Simulation summary

BaCe2CuSe5 [I4/mcm] | HSE06 (remark: HSE06 closes the semilocal gap, though in our runs on magnetic salts it nearly always widened so narrow a gap, so its electrons may have settled in another state) | computed band gap Eg 0.00 eV
hexagonal Sc₃Rh₃GeAs₂ [P6̄2m] | r2SCAN | Re εr at 633 nm wavelength 7.5 | imaginary relative permittivity (2nk) at 633 nm 14